Formula  Method  Remark  200 °C forward rate constant, log10(k/s⁻¹)  300 °C forward rate constant, log10(k/s⁻¹)  400 °C forward rate constant, log10(k/s⁻¹)  log10(k$_{rev}$/s⁻¹) at 300 °C, per site at unit coverages
scission of surface-bound SiH$_2$CH$_3$ into surface-bound CH$_3$ and SiH$_2$ on the Ni/Si termination of NiSi(111)  harmonic transition-state theory on rev-vdW-DF2  this method missed its lab check on barriers  3.2  4.8  5.9  1.2